Calculated properties

orthorhombic CdS3TeZn3 in #44 by DFT (PBEsol) -> m_h* (harmonic average over directions) 0.253 m_e
monoclinic AlGa2InS2SeTe in #8 by r2SCAN+D3(BJ) -> m_h* (harmonic average over directions) 0.391 m_e
RaI2Br2 in P1 by DFT (PBEsol) -> m_h* (harmonic average over directions) 1.820 m_e
Al6AsP5 in R3 by r2SCAN meta-GGA -> m_h* (harmonic average over directions) 0.449 m_e, median ħω of optical transitions 5.235 eV
Mg3ZnSe4 in I-42m by DFT (PBEsol) -> m_h* (harmonic average over directions) 0.419 m_e
monoclinic Al5AsInN5 in #8 by DFT (PBEsol) -> m_h* (harmonic average over directions) 0.442 m_e, mixing energy relative to In6N5As and Al6N5As in the P31m structure 40.57 meV per atom
orthorhombic GaN4PZn2 in #31 by HSE06 hybrid DFT -> m_h* (harmonic average over directions) 1.043 m_e, G_VRH 109.2 GPa, polycrystalline Young's modulus (Hill) 276.6 GPa, isotropic Poisson ratio (VRH) 0.266, polycrystalline longitudinal sound velocity 7.816 km/s, speed of sound (shear waves, polycrystal) 4.414 km/s
YZnPS in R-3m, sheet, 1 layer by r2SCAN+D3(BJ) -> m_h* (harmonic average over directions) 0.227 m_e